At the TASK level, the H-decorated Al_In defect in the near-interface region of a-Al<sub>2</sub>O<sub>3</sub> on bixbyite In<sub>2</sub>O<sub>3</sub>(001) (6.6 Å into the bixbyite In2O3 from interface 1) (remark: one site in one model; shallow levels aren't counted) shows a thermodynamically stable charge state for all Fermi levels in the gap of bixbyite In<sub>2</sub>O<sub>3</sub> of 1 e.